DFT results

With r2SCAN+rVV10, we obtain for C30H38N6O2 (#2) an electron mass (at 2° from a) of 0.82 m_e, an electron mass (along [01−1]) of 9.3 m_e and an electron mass (at 21° from [011]) of 30 m_e.
With DFT-r2SCAN, we obtain for AgPdZr4 (#65) (remark: metallic, and in good metals electrons carry most of the heat) a bulk over shear modulus of 2.57, a longitudinal sound speed of 4.82 km/s, a transverse sound speed of 2.44 km/s, a mean sound speed of 2.73 km/s, a Debye temperature of 297 K and a minimum lattice thermal conductivity of 0.72 W/(m K).
Calculations on NaSr3RhO6 (R-3c) with DFT-r2SCAN yield a states at the Fermi level of 0.19 per eV per atom.
Calculations on Cu4GaNi15 (#123) with DFT-r2SCAN yield a field gradient Vzz (Ga) of -0.44 ×10²¹ V/m², a field gradient's asymmetry (Ga) of 0.00, a quadrupole coupling size (Ga) of 1.83 MHz and a highest NQR line (Ga) of 0.915 MHz.